Calculated properties

[optB88-vdW] TiV3Ru4 (space group P4/mmm): density of states within about 0.2 eV of the Fermi level = 1.353 states/eV per atom